First-principles data

[DFT-r2SCAN] NbSi2 (P3212), neutral vacant Nb site (Va_Nb), supercell of 27 atoms: density of states within about 0.4 eV of the Fermi level = 0.306 states/eV per atom
[r²SCAN+D3(BJ)-ATM] TiSTe, neutral Te on the Ti site (Te_Ti) in a sheet, +3% in-plane biaxial strain, 36-atom supercell: density of states within about 0.4 eV of the Fermi level = 0.312 states/eV per atom
[PW91] TaWN2 (P3m1), under +0.8% of biaxial strain in the (0001) plane: density of states within about 0.4 eV of the Fermi level = 0.588 states/eV per atom
[DFT-r2SCAN] LaRhSi3 (I4mm), Pd substituting for Rh, 20% Pd: density of states within about 0.4 eV of the Fermi level = 0.316 states/eV per atom